| Crystal | Symmetry | System | Theory | Remark | Result |
|---|---|---|---|---|---|
| orthorhombic Al6Ga3ZrHf2 | Fmmm, orthorhombic | - | MS2 | - | density of states within about 0.4 eV of the Fermi energy 0.313 states/eV per atom |
| orthorhombic BaKI3 | Cmcm, orthorhombic | - | B3LYP | - | theoretical VBM–CBM gap 4.96 eV |
| GeS2 | I-42d | - | MACE-MPA-0 (machine-learned potential) | without LO-TO splitting | highest phonon wavenumber at q = 0 (without LO–TO splitting) 351 cm^-1 |
| monoclinic Pb2YSbO6 | C2/m, monoclinic | - | PBEsol | - | lowest ω_opt(Γ) (< 0 if imaginary) -29.56 cm^-1 |
| CuAl2-type FeGe2 | - | +0.8% biaxial strain in the (110) plane | PBEsol | - | net spin moment 0.36 Bohr magnetons per atom |
| orthorhombic BiIn2Al2AsSb2 | Fmm2, orthorhombic | - | TPSS | doubtful: it includes the strain energy of another functional's geometry | E_form -0.08 eV atom⁻¹ |
| cubic ZnAu2Hf | Fm-3m, cubic | - | SCAN | - | average volume per atom 17.1 A^3/atom |
| GeSi7C8 | F-43m | on the lattice of SnSi7C8 | PBEsol | - | theoretical lowest direct band-gap energy E_dir 1.357 eV |
| LiAu2Si | Fm-3m | - | PET-OMat-S (machine-learned potential) | without LO-TO splitting | highest phonon wavenumber at q = 0 (without LO–TO splitting) 338 cm^-1 |
| tetragonal CdLiCsSe2 | I-4m2, tetragonal | - | HSE06 | - | theoretical VBM–CBM gap 2.63 eV |
| tetragonal Cu5Rh | P4/mmm, tetragonal | on the lattice of AuCu5 | r2SCAN | - | density of states within about 0.2 eV of the Fermi energy 0.696 states/eV per atom; unscreened plasma energy averaged over polarisation directions 5.561 eV; intraband plasma frequency ωp (E ∥ ab) 5.972 eV; c-axis unscreened plasma energy 4.632 eV; direction-averaged ρλ 8.557 10⁻¹⁶ Ω m²; resistivity–mean free path product in the basal plane 7.219 10⁻¹⁶ Ω m² |
| trigonal RuW3NbC5 | P3m1, trigonal | - | PET-OMat-S (machine-learned potential) | - | lowest ω_opt(Γ) (< 0 if imaginary) 85.16 cm^-1 |